Calculated properties

## elementary step SiF2I* → SiFI* + F* on the Si-terminated (011) surface of MnP-type RhSi (axes b < a < c)
harmonic transition-state theory on r2SCAN+rVV10//rev-vdW-DF2 results
remark: the same calculation in rev-vdW-DF2 missed its lab check on barriers
log10 of the forward rate constant in s⁻¹ (200 °C): 9.0
log10 of the forward rate constant in s⁻¹ (300 °C): 9.6
log10 of the forward rate constant in s⁻¹ (400 °C): 10.0
log10 of the backward rate constant in s⁻¹ (300 °C, per site at unit coverages): 6.3

## NH-decorated oxygen vacancy close to the a-SiO2/a-InGaZnO4 interface in model 2, 3.2 Å into the amorphous InGaZnO4 from interface 1
HSE results
remark: one site in one model; the passivant doesn't stay bonded at the defect; this method missed its lab check
isotropic N-14 hyperfine coupling of the atom with the most spin (charge state +1): 34.7 MHz